formula, case, functional, remark, result
vacuum-separated ZrO2 (010) slab containing 6 cation planes and constructed from the non-centrosymmetric orthorhombic structure (space group Pca2_1), "polar c axis, 1 × (3 O → 2 N) per 27 Å² cell on each surface", PBEsol on r2SCAN+rVV10 geometries, not checked against measurements, "surface energy (mean of both faces, relative to the crystal and free NH3 and H2O at 0 K) 4.33 J/m2; energy relative to the bulk monoclinic (P21/c) phase and free NH3 and H2O at 0 K 1260.3 meV per cation; energy of the crystal that it was cut from relative to the bulk monoclinic (P21/c) phase 52.3 meV per cation; energy change from the bare film (per 3 O replaced by 2 N, taking up NH3 and giving off H2O, negative if favorable) 4.388 eV; magnitude of the difference between its faces' vacuum levels 0.00 eV"
a free-standing (100) film of 6 cation layers cut from non-polar orthorhombic (Pbcn) HfO2, "indexed on a 4.9 × 5.7 × 5.2 Å cell, with 1 HF taken up on each face per 30 Å² cell", PBEsol on r2SCAN+rVV10 geometries, not checked against measurements, "surface energy (mean of both faces, relative to the crystal and free HF at 0 K) 0.60 J/m2; energy relative to the bulk monoclinic (P21/c) phase and free HF at 0 K 318.9 meV per cation; energy of the crystal that it was cut from relative to the bulk monoclinic (P21/c) phase 133.1 meV per cation; energy change from the bare film (per HF taken up, negative if favorable) -2.466 eV"
isolated slab with 6 metal-atom layers built from bulk P21/c Hf0.5Zr0.5O2 in the (001) orientation, "alternating Hf/Zr layers, 1 substitution(s) of 2 F for one O per 27 Å² cell on each side", LDA on r2SCAN+rVV10 geometries, not checked against measurements, "surface energy (mean of both faces, relative to the crystal and free HF and H2O at 0 K) 0.06 J/m2; energy relative to the bulk monoclinic (P21/c) phase and free HF and H2O at 0 K 16.8 meV per cation; energy of the crystal that it was cut from relative to the bulk monoclinic (P21/c) phase 0.3 meV per cation; energy change from the bare film (per O replaced by 2 F, taking up HF and giving off H2O, negative if favorable) -3.065 eV; magnitude of the difference between its faces' vacuum levels 0.07 eV"